Simulation summary

[DFT-PBEsol] orthorhombic magnesium germanium nitride, (001)-plane biaxial strain: +0.75%: distance from N to its farthest first-shell neighbor = 2.111 Å, relative change in the (001) interplanar spacing = -0.490 %